Simulation summary

We ran DFT (r2SCAN) on Ho-doped monoclinic HfO2 (P21/c) with Ho on 12.5% of cation sites and charge-compensating vacancies on 3.12% of O sites (stress-free, one quasi-random Hf28Ho4O62 cell) and found that its mean static relative permittivity at constant strain is 17.5, its smallest principal component of the clamped static dielectric tensor is 15.1, its intermediate principal component of the static permittivity tensor (clamped) is 17.9 and its largest eigenvalue of the static dielectric tensor at fixed strain is 19.5. We ran ωB97X-D3(BJ) on gaseous AlH(CH3)(NH2) and found that its permanent dipole moment is 1.06 D.